* Nb3V2Ge (No. 5): r2SCAN volumetric mass density 7.89 g/cm3, E_hull (compound itself excluded from the hull) 39 meV per atom, cohesive energy 5.67 eV/atom, density of states at the Fermi level 1.01 per eV per atom